{"formula": "CaZnCl4", "case": "2D form", "xc": "DFT (PBE)", "CBM depth below vacuum [eV]": 3.9}
{"formula": "Mg2VFeO5", "sg": "C2", "xc": "PBE+U", "lattice parameter along the a axis [Å]": 14.80, "length of lattice vector b [Å]": 5.375, "cell length c [Å]": 5.284, "lattice angle β of the conventional cell [degrees]": 110.9}
{"formula": "wurtzite InAs", "sg": "No. 186", "case": "-2% biaxial strain in the (0001) plane", "xc": "DFT (PBEsol)", "minimum optical phonon frequency ω_min at the Γ point (imaginary modes negative) [1/cm]": 35.83}
{"formula": "WMo", "sg": "No. 40", "case": "+2.4% biaxial strain in the (010) plane", "xc": "EAM (force field)", "volume [Å3/atom]": 17}
{"formula": "B2NP", "sg": "P3m1", "xc": "HSEsol", "calculated energy gap [eV]": 1.1}
{"formula": "HgMgSe2", "sg": "P63mc", "xc": "PBE+D3(BJ)", "ΔH_f [eV atom⁻¹]": -0.7}
{"formula": "Zn4Bi3Sb", "sg": "No. 187", "xc": "DFT (PBE)", "density of states within about 0.2 eV of the Fermi energy [states/eV per atom]": 0.376}
{"formula": "Ag2PbGeO4", "sg": "No. 164", "xc": "SevenNet-l3i5 (machine-learned potential)", "bulk elastic modulus [GPa]": 95}